α-Al$_{2}$O$_{3}$, calcium–carbon complex (Ca$_\text{Al}$–C$_\text{O}$), charge state -1, total spin 1, approximate point group C1 by r²SCAN on HSE06 geometries => N↑ − N↓ summed over all Al atoms 0.12 electrons, N↑ − N↓ summed over all C atoms 1.50 electrons, N↑ − N↓ summed over all Ca atoms 0.06 electrons, N↑ − N↓ summed over all O atoms 0.33 electrons